Calculated properties

wurtzite AlN doped with 25% Nd on the cation sites (stress-free, Al36Nd12N48 SQS supercell, one configuration, monodomain) was studied in r2SCAN+rVV10 (remark: not checked against measurements), where its piezoelectric tensor component e33 equals 1.39 C/m², its piezoelectric tensor component e31 equals -0.69 C/m², its piezoelectric tensor component e15 equals -0.54 C/m² and its e31,eff of a substrate-clamped thin film equals -1.22 C/m². Within LDA, polar orthorhombic (Pca21) ZrO2 with Al on 6.25% of the cation sites, Ge on 3.12% of the cation sites and compensating vacancies on 1.56% of the O sites (stress-free, one quasi-random Zr29Al2GeO63 cell, single domain, axis 1 the long one and 3 along the polarization as counted from fluorite) (remark: not checked against measurements; the polar phase is strongly distorted) is found to have a piezoelectric tensor component e33 of -1.65 C/m², a piezoelectric tensor component e31 of -0.76 C/m², a piezoelectric tensor component e32 of -2.05 C/m², a piezoelectric tensor component e15 of -0.17 C/m² and a piezoelectric tensor component e24 of 1.12 C/m². Within PBEsol, polar orthorhombic Hf0.5Zr0.5O2 with both Ge substitution (3.12% of cation sites) and uncompensated O-site vacancies (3.12% of O sites) (zero external stress, one Zr16Hf15GeO62 SQS supercell, one domain, index 1 for the long axis and 3 for the polar axis, pointing along P relative to fluorite) (remark: not checked against measurements) is found to have a piezoelectric tensor component e33 of -1.48 C/m², a piezoelectric tensor component e31 of -1.51 C/m², a piezoelectric tensor component e32 of -1.74 C/m², a piezoelectric tensor component e15 of -0.22 C/m² and a piezoelectric tensor component e24 of 0.71 C/m². Mg-substituted polar orthorhombic Hf0.5Zr0.5O2 with Mg on 3.12% of cation sites and 1.56% of the O sites vacant to compensate it (zero external stress, one Zr16Hf15MgO63 SQS supercell, one domain, index 1 for the long axis and 3 for the polar axis, pointing along P relative to fluorite) was studied in r2SCAN (remark: not checked against measurements), where its piezoelectric tensor component e33 equals -1.21 C/m², its piezoelectric tensor component e31 equals -1.72 C/m², its piezoelectric tensor component e32 equals -1.61 C/m², its piezoelectric tensor component e15 equals -0.28 C/m² and its piezoelectric tensor component e24 equals 0.66 C/m². wurtzite AlN alloyed with B and Gd at 4.17% and 4.17% of the cation sites, respectively (stress-free, Al44B2Gd2N48 SQS supercell, one configuration, monodomain) was studied in PBEsol (remark: not checked against measurements), where its piezoelectric tensor component e33 equals 1.59 C/m², its piezoelectric tensor component e31 equals -0.61 C/m², its piezoelectric tensor component e15 equals -0.36 C/m² and its e31,eff of a substrate-clamped thin film equals -1.14 C/m². Gd- and F-doped o-Hf0.5Zr0.5O2 (Pca2₁), Gd on 6.25% of cation sites and F on 3.12% of anion sites (zero external stress, one Hf15Zr15Gd2O62F2 SQS supercell, one domain, index 1 for the long axis and 3 for the polar axis, pointing along P relative to fluorite) was studied in LDA (remark: not checked against measurements), where its piezoelectric tensor component e33 equals -1.58 C/m², its piezoelectric tensor component e31 equals -1.16 C/m², its piezoelectric tensor component e32 equals -1.49 C/m², its piezoelectric tensor component e15 equals -0.16 C/m² and its piezoelectric tensor component e24 equals 0.74 C/m². Within PBEsol, wurtzite Al0.75Sc0.25N with La on 16.7% of the cation sites ((0001) film at +2% biaxial strain, one quasi-random Al28Sc12La8N48 cell, single domain) (remark: not checked against measurements) is found to have a piezoelectric tensor component e33 of 2.79 C/m², a piezoelectric tensor component e31 of -0.63 C/m², a piezoelectric tensor component e15 of -0.42 C/m² and an e31,eff of a substrate-clamped thin film of -2.54 C/m². Within LDA, wurtzite ZnO doped with 25% Be on the cation sites (stress-free, Zn36Be12O48 SQS supercell, one configuration, monodomain) (remark: not checked against measurements; functionals disagree widely) is found to have a piezoelectric tensor component e33 of 1.16 C/m². polar orthorhombic (Pca21) ZrO2 with Ga on 6.25% of the cation sites and compensating vacancies on 1.56% of the O sites (stress-free, one quasi-random Zr30Ga2O63 cell, single domain, axis 1 the long one and 3 along the polarization as counted from fluorite) was studied in r2SCAN (remark: not checked against measurements), where its piezoelectric tensor component e33 equals -1.14 C/m², its piezoelectric tensor component e31 equals -1.57 C/m², its piezoelectric tensor component e32 equals -1.96 C/m², its piezoelectric tensor component e15 equals -0.25 C/m² and its piezoelectric tensor component e24 equals 1.01 C/m². Within PBEsol, Sr-substituted polar orthorhombic ZrO2 with Sr on 6.25% of cation sites and 3.12% of the O sites vacant to compensate it (zero external stress, one Zr30Sr2O62 SQS supercell, one domain, index 1 for the long axis and 3 for the polar axis, pointing along P relative to fluorite) (remark: not checked against measurements) is found to have a piezoelectric tensor component e33 of -1.45 C/m², a piezoelectric tensor component e31 of -1.11 C/m², a piezoelectric tensor component e32 of -1.95 C/m², a piezoelectric tensor component e15 of -0.28 C/m² and a piezoelectric tensor component e24 of 0.61 C/m². o-ZrO2 (Pca2₁, polar) ((011) film, equibiaxial strain +1%, single domain, long axis labelled 1, polarization axis labelled 3 with its sense taken from the fluorite parent) was studied in PBEsol (remark: not checked against measurements), where its piezoelectric tensor component e33 equals -1.62 C/m², its piezoelectric tensor component e31 equals -2.05 C/m², its piezoelectric tensor component e32 equals -1.97 C/m², its piezoelectric tensor component e15 equals -0.38 C/m² and its piezoelectric tensor component e24 equals 0.74 C/m². Within PBEsol, polar orthorhombic (Pca21) Hf0.5Zr0.5O2 with Mg on 6.25% of the cation sites and compensating vacancies on 3.12% of the O sites ((001) film at 0% biaxial strain, one quasi-random Hf15Zr15Mg2O62 cell, single domain, axis 1 the long one and 3 along the polarization as counted from fluorite) (remark: not checked against measurements) is found to have a piezoelectric tensor component e33 of -0.73 C/m², a piezoelectric tensor component e31 of -0.56 C/m², a piezoelectric tensor component e32 of -1.09 C/m², a piezoelectric tensor component e15 of 0.03 C/m² and a piezoelectric tensor component e24 of 0.77 C/m². Al- and F-doped o-HfO2 (Pca2₁), Al on 6.25% of cation sites and F on 3.12% of anion sites (zero external stress, one Hf30Al2O62F2 SQS supercell, one domain, index 1 for the long axis and 3 for the polar axis, pointing along P relative to fluorite) was studied in r2SCAN+rVV10 (remark: not checked against measurements), where its piezoelectric tensor component e33 equals -1.58 C/m², its piezoelectric tensor component e31 equals -2.20 C/m², its piezoelectric tensor component e32 equals -1.44 C/m², its piezoelectric tensor component e15 equals -0.72 C/m² and its piezoelectric tensor component e24 equals 0.66 C/m². polar orthorhombic (Pca21) ZrO2 with Al on 6.25% of the cation sites and Ta on 6.25% of the cation sites ((001) film at -2% biaxial strain, one quasi-random Zr28Al2Ta2O64 cell, single domain, axis 1 the long one and 3 along the polarization as counted from fluorite) was studied in r2SCAN (remark: not checked against measurements; functionals disagree widely), where its piezoelectric tensor component e33 equals -0.56 C/m². polar orthorhombic (Pca21) ZrO2 with Sn on 12.5% of the cation sites (zero external stress, one Zr28Sn4O64 SQS supercell, one domain, index 1 for the long axis and 3 for the polar axis, pointing along P relative to fluorite) was studied in r2SCAN+rVV10 (remark: not checked against measurements), where its piezoelectric tensor component e33 equals -2.62 C/m², its piezoelectric tensor component e31 equals -3.44 C/m², its piezoelectric tensor component e32 equals -2.50 C/m², its piezoelectric tensor component e15 equals -0.44 C/m² and its piezoelectric tensor component e24 equals 0.47 C/m². Within r2SCAN+rVV10, ZrO2, polar orthorhombic Pca21 structure, O sublattice 1.56% vacant with no charge compensation ((111) film, biaxial misfit strain -2%, Zr32O63 computational cell, one domain, axis 1 longest, P defined relative to fluorite and pointing along axis 3) (remark: not checked against measurements) is found to have a piezoelectric tensor component e33 of -2.44 C/m², a piezoelectric tensor component e31 of -1.24 C/m², a piezoelectric tensor component e32 of -2.06 C/m², a piezoelectric tensor component e15 of -0.14 C/m² and a piezoelectric tensor component e24 of 0.74 C/m². wurtzite GaN with Sc on 12.5% of the cation sites (stress-free, one quasi-random Ga42Sc6N48 cell, single domain) was studied in r2SCAN (remark: not checked against measurements), where its piezoelectric tensor component e33 equals 1.01 C/m², its piezoelectric tensor component e31 equals -0.45 C/m², its piezoelectric tensor component e15 equals -0.27 C/m² and its e31,eff of a substrate-clamped thin film equals -0.78 C/m². Within PBEsol, Al,Ta-codoped polar orthorhombic ZrO2 (Pca2₁) with 12.5% Al and 12.5% Ta on the cation sites (zero external stress, one Zr24Al4Ta4O64 SQS supercell, one domain, index 1 for the long axis and 3 for the polar axis, pointing along P relative to fluorite) (remark: not checked against measurements) is found to have a piezoelectric tensor component e33 of -1.80 C/m², a piezoelectric tensor component e31 of -2.90 C/m², a piezoelectric tensor component e32 of -2.03 C/m², a piezoelectric tensor component e15 of -0.47 C/m² and a piezoelectric tensor component e24 of 0.70 C/m². wurtzite AlN with Sr on 12.5% of the cation sites and Si on 12.5% of the cation sites (stress-free, one quasi-random Al36Sr6Si6N48 cell, single domain) was studied in PBEsol (remark: not checked against measurements), where its piezoelectric tensor component e33 equals 1.16 C/m², its piezoelectric tensor component e31 equals -0.45 C/m², its piezoelectric tensor component e15 equals -0.39 C/m² and its e31,eff of a substrate-clamped thin film equals -0.83 C/m². Within HSE06, Pr-substituted polar orthorhombic HfO2 with Pr on 6.25% of cation sites and 1.56% of the O sites vacant to compensate it (zero external stress, one Hf30Pr2O63 SQS supercell, one domain, index 1 for the long axis and 3 for the polar axis, pointing along P relative to fluorite) (remark: not checked against measurements) is found to have a piezoelectric tensor component e33 of -1.38 C/m², a piezoelectric tensor component e31 of -1.89 C/m², a piezoelectric tensor component e32 of -1.48 C/m², a piezoelectric tensor component e15 of -0.37 C/m² and a piezoelectric tensor component e24 of 0.48 C/m². Within LDA, polar orthorhombic Hf0.5Zr0.5O2 with both Ge substitution (6.25% of cation sites) and uncompensated O-site vacancies (3.12% of O sites) (zero external stress, one Hf15Zr15Ge2O62 SQS supercell, one domain, index 1 for the long axis and 3 for the polar axis, pointing along P relative to fluorite) (remark: not checked against measurements; functionals disagree widely) is found to have a piezoelectric tensor component e33 of -2.25 C/m². wurtzite GaN doped with 33.3% Lu on the cation sites (stress-free, Ga32Lu16N48 SQS supercell, one configuration, monodomain) was studied in PBEsol (remark: not checked against measurements), where its piezoelectric tensor component e33 equals 1.71 C/m², its piezoelectric tensor component e31 equals -0.55 C/m², its piezoelectric tensor component e15 equals -0.28 C/m² and its e31,eff of a substrate-clamped thin film equals -1.49 C/m². Within HSE06, polar orthorhombic (Pca21) Hf0.25Zr0.75O2 with uncompensated vacancies on 1.56% of the O sites (stress-free, one quasi-random Zr24Hf8O63 cell, single domain, axis 1 the long one and 3 along the polarization as counted from fluorite) (remark: not checked against measurements) is found to have a piezoelectric tensor component e33 of -1.52 C/m², a piezoelectric tensor component e31 of -1.84 C/m², a piezoelectric tensor component e32 of -1.66 C/m², a piezoelectric tensor component e15 of -0.29 C/m² and a piezoelectric tensor component e24 of 0.62 C/m². Within PBEsol, wurtzite GaN doped with 8.33% Gd on the cation sites (stress-free, Ga44Gd4N48 SQS supercell, one configuration, monodomain) (remark: not checked against measurements) is found to have a piezoelectric tensor component e33 of 1.02 C/m², a piezoelectric tensor component e31 of -0.48 C/m², a piezoelectric tensor component e15 of -0.30 C/m² and an e31,eff of a substrate-clamped thin film of -0.82 C/m². Within PBEsol, wurtzite AlN with Mg on 18.8% of the cation sites and compensating vacancies on 6.25% of the N sites (stress-free, one quasi-random Al39Mg9N45 cell, single domain) (remark: not checked against measurements) is found to have a piezoelectric tensor component e33 of 1.98 C/m², a piezoelectric tensor component e31 of -0.58 C/m², a piezoelectric tensor component e15 of -0.34 C/m² and an e31,eff of a substrate-clamped thin film of -1.46 C/m². wurtzite ZnO with Li on 25% of the cation sites and B on 25% of the cation sites (stress-free, one quasi-random Zn24Li12B12O48 cell, single domain) was studied in LDA (remark: not checked against measurements), where its piezoelectric tensor component e33 equals 0.71 C/m², its piezoelectric tensor component e31 equals -0.78 C/m², its piezoelectric tensor component e15 equals -0.39 C/m² and its e31,eff of a substrate-clamped thin film equals -1.15 C/m². Y- and F-doped o-HfO2 (Pca2₁), Y on 12.5% of cation sites and F on 6.25% of anion sites (zero external stress, one Hf28Y4O60F4 SQS supercell, one domain, index 1 for the long axis and 3 for the polar axis, pointing along P relative to fluorite) was studied in HSE06 (remark: not checked against measurements), where its piezoelectric tensor component e33 equals -1.00 C/m², its piezoelectric tensor component e31 equals -1.34 C/m², its piezoelectric tensor component e32 equals -1.13 C/m², its piezoelectric tensor component e15 equals -0.21 C/m² and its piezoelectric tensor component e24 equals 0.51 C/m². Within HSE06, polar orthorhombic (Pca21) ZrO2 with La on 6.25% of the cation sites and compensating vacancies on 1.56% of the O sites (stress-free, one quasi-random Zr30La2O63 cell, single domain, axis 1 the long one and 3 along the polarization as counted from fluorite) (remark: not checked against measurements) is found to have a piezoelectric tensor component e33 of -1.41 C/m², a piezoelectric tensor component e31 of -2.01 C/m², a piezoelectric tensor component e32 of -1.82 C/m², a piezoelectric tensor component e15 of -0.42 C/m² and a piezoelectric tensor component e24 of 0.58 C/m². Within LDA, the wurtzite polymorph of Al0.75Sc0.25N with 4.17 vacancies per 100 cation sites charge-balanced by 4.17 vacancies per 100 N sites (stress-free, Al34Sc12N46 SQS supercell, one configuration, monodomain) is found to have a piezoelectric tensor component e33 of 3.02 C/m², a piezoelectric tensor component e31 of -0.61 C/m², a piezoelectric tensor component e15 of -0.19 C/m² and an e31,eff of a substrate-clamped thin film of -2.77 C/m². wurtzite AlN doped with 41.7% Sc on the cation sites (stress-free, Al28Sc20N48 SQS supercell, one configuration, monodomain) was studied in r2SCAN (remark: functionals disagree widely), where its piezoelectric tensor component e33 equals 2.69 C/m². La,W-codoped polar orthorhombic HfO2 (Pca2₁) with 12.5% La and 6.25% W on the cation sites (zero external stress, one Hf26La4W2O64 SQS supercell, one domain, index 1 for the long axis and 3 for the polar axis, pointing along P relative to fluorite) was studied in PBEsol (remark: not checked against measurements), where its piezoelectric tensor component e33 equals -1.66 C/m², its piezoelectric tensor component e31 equals -2.11 C/m², its piezoelectric tensor component e32 equals -1.30 C/m², its piezoelectric tensor component e15 equals -0.25 C/m² and its piezoelectric tensor component e24 equals 0.52 C/m². wurtzite AlN alloyed with Zn and Ti at 12.5% and 12.5% of the cation sites, respectively (stress-free, Al36Zn6Ti6N48 SQS supercell, one configuration, monodomain) was studied in r2SCAN+rVV10 (remark: not checked against measurements), where its piezoelectric tensor component e33 equals 1.75 C/m², its piezoelectric tensor component e31 equals -0.59 C/m², its piezoelectric tensor component e15 equals -0.25 C/m² and its e31,eff of a substrate-clamped thin film equals -1.29 C/m².